Calculated properties

cubic ZnO₂, Cu-for-Zn substitution (Cu_Zn), 1 in 16 by HSE06 → calculated HOMO-LUMO energy gap ΔE_HL 2.534 eV, net magnetic moment of the simulation cell (spin only) 1 Bohr magnetons, maximum site-projected spin moment 0.760 Bohr magnetons
CrSbSe [P213], neutral Sb-on-Se antisite, 24-atom cell by TASK → calculated HOMO-LUMO energy gap ΔE_HL 0.000 eV
Sn₂Hg₂Cu₄Te₇I [Cm], far pair by SCAN+rVV10 → calculated HOMO-LUMO energy gap ΔE_HL 0.000 eV
Ge7Si7C2 [P1], N substituting for C (next to 4 Si), 1 in 4 by HSE06 → calculated HOMO-LUMO energy gap ΔE_HL 0.000 eV
PbSe₃ [Pnma], Sb-for-Se substitution (Sb_Se) (2-fold site), 1 in 24 by optPBE-vdW → calculated HOMO-LUMO energy gap ΔE_HL 0.000 eV
Si2Se, Bi substituting for Se in a sheet, 1 in 16 by r2SCAN+rVV10 → calculated HOMO-LUMO energy gap ΔE_HL 0.159 eV
Bi₂GeO₅ [Cm], As-for-O substitution (As_O) (site 3 of 4), 1 in 20 by HISS → calculated HOMO-LUMO energy gap ΔE_HL 1.314 eV, net magnetic moment of the simulation cell (spin only) 1 Bohr magnetons, maximum site-projected spin moment 0.386 Bohr magnetons
SnGeTe₂ [C2], neutral Te antisite on the Ge site (Te_Ge) (site 1 of 3), 36-atom cell by HSE06 → calculated HOMO-LUMO energy gap ΔE_HL 0.000 eV
MoSrO₄ [C2/c], Au-for-Mo substitution (Au_Mo), 1 in 4 by LDA → calculated HOMO-LUMO energy gap ΔE_HL 0.153 eV
Sn₄Ge₉Si₃ [P1], Ga-for-Ge substitution (Ga_Ge) (site 7 of 9), 1 in 18 by HSE06 → calculated HOMO-LUMO energy gap ΔE_HL 0.000 eV
MnCrIn₂O₆ [P1], S-for-O substitution (S_O) (site 4 of 6), 1 in 18 by PBEsol → calculated HOMO-LUMO energy gap ΔE_HL 0.000 eV
AgCuIn2Se2Te2 [C2], Bi substituting for Te, 1 in 8 by r2SCAN → calculated HOMO-LUMO energy gap ΔE_HL 0.000 eV
Al₃Ga₄AsSb₆ [Cm] by optB88-vdW → calculated HOMO-LUMO energy gap ΔE_HL 0.000 eV
wurtzite-derived Zn₂PN₃, Se-for-P substitution (Se_P), 1 in 6 by r2SCAN+rVV10 → calculated HOMO-LUMO energy gap ΔE_HL 0.825 eV
NiPdSr₆ [P3̄1c], Pt-for-Pd substitution (Pt_Pd), 1 in 4 by r2SCAN → calculated HOMO-LUMO energy gap ΔE_HL 0.000 eV
Pb₂MgS₂Se [I4/mmm], As-for-Se substitution (As_Se), 1 in 5 by r2SCAN → calculated HOMO-LUMO energy gap ΔE_HL 0.000 eV